Crystal	Symmetry	Functional	net magnetization [μB per atom]
monoclinic V7S12	C2/m, monoclinic	r²SCAN	0.58